According to BEEF-vdW, trigonal Hf₃Se₅Te [P3m1] has an average DOS within approximately ±0.2 eV of the Fermi level of 0.179 states/eV per atom.
According to DFT-HSE06, Li3PSSe3 [Cm] has a calculated E_g (direct) of 3.120 eV and a hole conductivity effective mass (directional harmonic mean) of 1.072 m0.
At the optB88-vdW level, rhombohedral LaPd₂Al [R3̄m] shows a lowest zone-center optical phonon frequency (negative if imaginary) of 96.45 cm-1.
At the DFT-HSE06 level, orthorhombic Sc₂In₃AlN₆ [Cmmm] shows a calculated E_g (direct) of 2.309 eV.